Calculated properties

At the HISS level, N_O near the a-Al2O3/a-InGaZnO4 interface (d_int = 2.7 Å (in a-Al2O3, from interface #1)) (remark: one site in one model; a metastable level in HSE06; includes a wider rearrangement of the stack; the same calculation in HSE06 missed its lab check) shows a +3/+2 trap level above the valence band edge of amorphous InGaZnO4 of 2.02 eV, a +2/+1 trap level above the valence band edge of amorphous InGaZnO4 of 2.70 eV, a +1/0 trap level above the valence band edge of amorphous InGaZnO4 of 2.39 eV and a 0/-1 trap level above the valence band edge of amorphous InGaZnO4 of 1.89 eV.
At the r2SCAN+rVV10 level, Ru at the coincidence interface of Rh(111) with two sheets of graphene (most stable site, one solute atom per 0.81 nm², matched at 13:16 surface cells, rotated by 13.9°, graphene strained by -1.6% and -1.6%) (remark: an idealized interface, with no sites tried inside the graphene) shows a minimum Ru-Rh distance from the solute of 2.61 Å, a Bader charge of the ruthenium solute of 0.30 e, a Hirshfeld magnetic moment of the ruthenium solute of 0.00 μB and a Voronoi cell volume of the Ru solute of 13.2 Å^3.
According to r2SCAN, an O atom (bonded to 3 In; 3.72 Å from the defect) at an O vacancy (charge +2; the missing O was bonded to 2 In and 2 Ga; nearest metals Ga at 2.3 Å, Ga at 2.3 Å, In at 2.4 Å, In at 2.4 Å and In at 3.6 Å) in amorphous oxide of In and Ga in the atomic ratio 2:1 (remark: not checked against measurements; a learned potential made the glass; without the cell's charged background, about 0.2 eV higher per unit of positive charge; with the core hole its sign may differ) has an O 1s BE shift (initial state only) vs. mean O BE of the defect-free film of -0.41 eV and an initial-state contribution to the O 1s binding energy shift, referenced to the same atom with no defect present of -0.16 eV.
According to RPBE at r2SCAN's lattice, O on As's site next to O on As's site in zinc-blende GaAs (F-43m) (charge +2, C2v symmetry, local vibrational mode: the highest of 6, shared by the defect's O and O) has a vibrational wavenumber in the harmonic approximation using a cell with 64 sites and a single k point of 411 cm⁻¹.
According to r2SCAN, interstitial B at the coincidence interface of tetragonal MoSi2(110) with bcc Ta(110) (one solute atom per 1.06 nm², matched at 3:7 surface cells, rotated by 24.7°, Ta strained by 1.4% and -3.1%) (remark: not checked against measurements; an idealized interface, with no sites tried inside the Ta; the conductor would break within itself first) has a free-surface segregation energy from an interstitial site in bulk MoSi2 (negative if bound) (solute on the Ta fracture surface) of -2.33 eV.
At the LAK on r2SCAN geometries level, an O vacancy holding one H (charge 0; with one electron trapped on metals) in amorphous In-Ga-Zn oxide (In:Ga:Zn = 1:2:1) (remark: not checked against measurements; a learned potential made the glass; such forms are almost never the stable ones; some sites may ionize in a larger cell; some sites have a separate and much higher structure than the next lower charge's) shows a square root of the second central moment of the full In, Ga and H EPR hyperfine pattern (mean over 21 sites) of 314.1 mT, a σ of the entire EPR pattern (In, Ga and H hfs), min of 21 sites of 59.8 mT, a total In, Ga and H hyperfine broadening of the ESR signal (1σ), highest of 21 sites of 883.3 mT and a 1σ scatter over 21 sites in the square root of the second central moment of the full ESR spectrum from In, Ga and H hyperfine splittings of 247.9 mT.
At the PBEsol level, wurtzite AlN with B on 4.17% of the cation sites and La on 4.17% of the cation sites (stress-free, one quasi-random Al44B2La2N48 cell, lowest unconstrained path found for polarization reversal in 48 formula units) (remark: not checked against measurements) shows a ferroelectric switching energy barrier of 72.6 meV per formula unit.
At the RPBE ΔSCF on r2SCAN+rVV10 geometries level, a surface Ru atom (bonded to 3 H and 9 Ru, and to C of the adsorbate; 0.2 Å above the adsorbate-free surface's top heavy atom) beside intact adsorbed CH3 on Ru(0001) fully covered with fcc-site H (0.99 nm⁻² coverage) (remark: at best metastable, as a reacted form is lower) shows a Ru 3d5/2 core-level binding energy relative to E_F (calibrated against one experimental peak) of 279.91 eV and a ΔBE(Ru 3d5/2) vs. the substrate peak of -0.09 eV.
At the binary-encounter-Bethe (BEB) theory on Hartree-Fock orbitals with an ωB97M-V threshold level, gaseous ZrFCl (name: chlorofluorozirconium) (remark: not checked against measurements; its ionization threshold is unsure) shows a Maxwellian EII rate coefficient at kT_e = 2 eV of 7.8e-16 m³/s, a Maxwellian EII rate coefficient at kT_e = 3 eV of 4e-15 m³/s and a Maxwellian EII rate coefficient at kT_e = 5 eV of 1.9e-14 m³/s.
According to r2SCAN+rVV10, the reaction Nb-O + HBr → Nb-Br + H-O of one molecule with one Nb-O bond in non-crystalline Nb2O5 (attack on the Nb of an NbO5 unit at one 2.09 Å bond chosen for a low saddle point, leaving O shared by 2 Nb with a bridging angle of 127°) (remark: a learned potential made the glass; other bonds change too; the molecule falls apart with no barrier; the attacked bond doesn't fully break) has a ZPE-corrected minus uncorrected reaction energy (both measured from the free gas and the empty glass) of 0.15 eV.
At the harmonic transition-state theory on rev-vdW-DF2 level, the reaction SiH2Cl2* → SiH2Cl* + Cl* on Ru/Si-terminated CsCl-type RuSi(110) precovered with 3.1 PF3 per nm² (0.97 nm² cell) (remark: this method missed its lab check on clean surfaces' barriers; the barrier may be too high, as the path starts above the reactants' lowest state) shows a log10 of the backward rate constant in site⁻¹ s⁻¹ at 300 °C and unit coverages of 6.3 and a log10 of the reactive sticking coefficient at 300 °C, neglecting site blocking by the layer of -0.8.
At the harmonic transition-state theory on RPBE//rev-vdW-DF2 level, the surface dissociation step RuO2* + * → RuO* + O* on Al/Ru-terminated RuAl(110) shows a 200 °C forward rate constant, log10(k/s⁻¹) of 11.7, a 300 °C forward rate constant, log10(k/s⁻¹) of 12.0, a 400 °C forward rate constant, log10(k/s⁻¹) of 12.1, a log10 of the backward rate constant in site⁻¹ s⁻¹ at 300 °C and unit coverages of 6.4 and a log10 of the reactive sticking probability at 300 °C of 0.0.
According to HSE06, the B_Al-Zr_Al associate in AlN (charge 0, spin 1/2, about C1 symmetry, nucleus: Al with 4 N at 1.85 to 1.90 Å, 3.25 Å from the atom with the most spin) (remark: the isotropic part lacks core polarization) has an isotropic hyperfine parameter a for ²⁷Al of 31.5 MHz and an axial part b of the aluminum-27 hyperfine interaction (A∥ = A_iso + 2b) of 1.82 MHz.
According to HSE06, the Cl_O-F_O associate in corundum (Al2O3) (charge -1, spin 1/2, about C1 symmetry, nucleus: O with 4 Al at 1.83 to 2.14 Å, 3.34 Å from the atom with the most spin) (remark: this charge is never the stable one) has a spin-up minus spin-down p occupation in the atom's PAW sphere of 0.017 electrons.
At the HSE06 level, interstitial O near the SiO2/Si0.75Ge0.25(001) interface, with Si0.75Ge0.25 strained to match Si (d = 3.7 Å into a-SiO2 (interface 2), coordination 1 O + 1 Si for charge 0 and 2 Si for charge -2) (remark: one site in one model; the defect moves or rebonds away from this site; its depth differs with its charge; this method missed its lab check; includes rebonding) shows a mass-weighted atomic displacement on charge capture or emission, ΔQ (-1/-2) of 9.2 amu^½ Å.
According to PBEsol on HSE06 geometries, an O vacancy (charge +2; 0.1 Å into the amorphous Al2O3 from the interface; nearest its centre are Al at 2.0 Å, Zn at 2.1 Å and O at 2.2 Å) in a stack of amorphous Al2O3 on amorphous InGaZn4O7 (remark: atoms' shifts narrowly missed their lab check; one small model of the interface; includes a wider rearrangement of the stack) has an initial-state shift in the 1s binding energy of one oxygen atom caused by the defect centered 3.0 Å away of 0.47 eV, an initial-state shift in the 2p binding energy of one zinc atom caused by the defect centered 3.3 Å away of 0.44 eV, a defect-induced O 1s BE shift without final-state effects (mean of 2 atoms 3.4 Å from the defect center) of 0.64 eV and an initial-state shift in the 1s binding energy of one oxygen atom caused by the defect centered 3.5 Å away of 0.70 eV.